r2SCAN meta-GGA gives PtMnLi3O6 in C2 an electrons per atom (filled shells, Mn 3d) of 4.8, a band centre from the Fermi level (filled shells, Mn 3d) of -3.45 eV, an electrons per atom (filled shells, Pt 5d) of 7.4, a band centre from the Fermi level (filled shells, Pt 5d) of -4.40 eV, an electrons per atom (filled shells, O 2p) of 5.0 and a band centre from the Fermi level (filled shells, O 2p) of -3.16 eV. r2SCAN meta-GGA gives Zr10C9 in C2/c an electrons per atom (filled shells, Zr 4d) of 2.8, an electrons per atom (filled shells, C 2p) of 3.3 and a band centre from the Fermi level (filled shells, C 2p) of -2.72 eV. r2SCAN meta-GGA gives Tm3Rh4Ge13 in Pm-3n an electrons per atom (filled shells, Tm 5d) of 2.2, a band centre from the Fermi level (filled shells, Tm 5d) of -3.70 eV, an electrons per atom (filled shells, Rh 4d) of 8.3, a band centre from the Fermi level (filled shells, Rh 4d) of -3.57 eV, an electrons per atom (filled shells, Ge 4s) of 1.5 and a band centre from the Fermi level (filled shells, Ge 4s) of -8.58 eV. r2SCAN+rVV10 predicts that ordered CrTeBr0.5Cl0.5 in Pmm2 has an electrons per atom (filled shells, Cr 3d) of 4.8, a band centre from the Fermi level (filled shells, Cr 3d) of -2.30 eV, an electrons per atom (filled shells, Te 5s) of 1.8, a band centre from the Fermi level (filled shells, Te 5s) of -11.19 eV, an electrons per atom (filled shells, Te 5p) of 4.4 and a band centre from the Fermi level (filled shells, Te 5p) of -2.76 eV. r2SCAN meta-GGA predicts that Sn2Sc2Y2O in I4/mmm has an electrons per atom (filled shells, Sn 5p) of 3.3, a band centre from the Fermi level (filled shells, Sn 5p) of -2.47 eV, an electrons per atom (filled shells, O 2p) of 5.0 and a band centre from the Fermi level (filled shells, O 2p) of -6.38 eV. r2SCAN+rVV10 predicts that C16H10N4O2 in P-1 has an electrons per atom (filled shells, C 2p) of 2.7, a band centre from the valence band top (filled shells, C 2p) of -4.71 eV, an electrons per atom (filled shells, H 1s) of 0.7, a band centre from the valence band top (filled shells, H 1s) of -5.68 eV, an electrons per atom (filled shells, O 2p) of 4.6 and a band centre from the valence band top (filled shells, O 2p) of -3.71 eV. r2SCAN meta-GGA gives In2Pd2Y3 in Cmmm an electrons per atom (filled shells, Y 4d) of 2.0, a band centre from the Fermi level (filled shells, Y 4d) of -2.21 eV, an electrons per atom (filled shells, Pd 4d) of 9.3, a band centre from the Fermi level (filled shells, Pd 4d) of -3.42 eV, an electrons per atom (filled shells, In 5s) of 1.2 and a band centre from the Fermi level (filled shells, In 5s) of -5.73 eV. r2SCAN meta-GGA predicts that NiCo in Pnma has an electrons per atom (filled shells, Co 3d) of 7.7, a band centre from the Fermi level (filled shells, Co 3d) of -3.03 eV, an electrons per atom (filled shells, Ni 3d) of 8.8 and a band centre from the Fermi level (filled shells, Ni 3d) of -2.47 eV.